First-principles data

- gaseous AuMe3(CNMe), CNMe: methyl isocyanide: PBE0-D3(BJ) closest Au-C separation between the central atom and its ligands 1.998 Å, longest Au–C distance from central atom to ligand 2.114 Å, intrinsic atomic orbital partial charge on the central gold 1.05 e, central-atom Au charge from Bader charge analysis 0.50 e